AgCaIn4 [Cmcm, no. 63] was studied in r²SCAN, where its field gradient Vzz (Ca) equals 1.23 ×10²¹ V/m², its field gradient's asymmetry (Ca) equals 0.33, its quadrupole coupling size (Ca) equals 1.22 MHz, its highest NQR line (Ca) equals 0.258 MHz, its field gradient Vzz (Ag) equals 0.86 ×10²¹ V/m² and its field gradient's asymmetry (Ag) equals 0.39.
Within r2SCAN+U, CsF6FeTl2 [P21/c, no. 14] is found to have a field gradient Vzz (Cs) of -11.5 ×10²¹ V/m², a field gradient's asymmetry (Cs) of 0.33, a quadrupole coupling size (Cs) of 0.956 MHz, a highest NQR line (Cs) of 0.203 MHz, a field gradient Vzz (Tl) of -4.09 ×10²¹ V/m² and a field gradient's asymmetry (Tl) of 0.44.